DFT results

According to LDA, tetragonal Pd2Au (I4/mmm, No. 139) has a volume per atom of 14.9 Å³/atom. At the HISS+SOC level, rhombohedral ordered MgS0.8Te0.2 (R3m, No. 160) shows a calculated minimum direct band gap of 2.176 eV and a hole effective mass (harmonic mean over directions) of 0.416 m0. At the PBEsol level, monoclinic CuHg2GaTe3S (Cm, No. 8) (+1.2% biaxial strain in the (001) plane) shows an a-axis length of 8.592 Å, a b-axis length of 8.672 Å, a cell parameter along the c axis of 7.398 Å, a ρ of 6.982 g/cc, a nearest-neighbor distance averaged over all atoms of 2.480 Å and a d_min(Te–first shell) of 2.568 Å. According to BEEF-vdW, tetragonal Cu3BiSe4 (I-42m, No. 121) has a formation enthalpy of -0.18 eV/atom. According to MACE-MPA-0 (machine-learned potential), WInAl2 (I4/mmm) has a volume per atom of 16.1 Å³/atom. At the SCAN+rVV10 level, monoclinic ordered Ga0.5Al0.5BSb2 (Cm, No. 8) (remark: doubtful: it includes the strain energy of another functional's geometry) shows a formation enthalpy of 0.23 eV/atom. According to PBEsol, monoclinic TaSb4 (C2/c, No. 15) (on the lattice of VSb4) has a mean density of states in a window of roughly ±0.2 eV centred on EF of 0.446 states/eV per atom. According to PET-MAD-S 1.6 (machine-learned potential), rhombohedral ordered GaP0.2As0.4Sb0.4 (R3m, No. 160) has a volume per atom of 24.7 Å³/atom. At the r²SCAN+SOC level, tetragonal Zr2Ti2PbSb (I4mm, No. 107) shows a volume per atom of 21.0 Å³/atom. According to AM05, monoclinic Na6AsPS8 (Pm, No. 6) has a formation enthalpy of -0.78 eV/atom. According to optB88-vdW, Ba3Sr5Sn16 (Pm) has a calculated band-gap energy of 0.00 eV. According to r²SCAN, monoclinic ordered BaPtZn0.5Cd0.5 (C2/m, No. 12) has a mean interatomic distance between zinc and its 3 nearest neighbouring atoms of 2.549 Å and a mean interatomic distance between cadmium and its 3 nearest neighbouring atoms of 2.755 Å. According to r²SCAN, tetragonal Na2AuH5 (I4mm, No. 107) has a CBM effective mass of 0.45 m0. According to LDA, RbKPb2S3 (Cm) (remark: doubtful) has a hole effective mass (harmonic mean over directions) of 1.290 m0. At the HSE06 level, tetragonal AgZn2InSe4 (I-42m, No. 121) (-4.5% biaxial strain in the (001) plane, other dimensions held) shows a calculated band-gap energy of 1.66 eV. At the r²SCAN+D3(BJ) level, Pt2ZrTiS4Se4 (C2/m) shows a formation enthalpy of -0.93 eV/atom.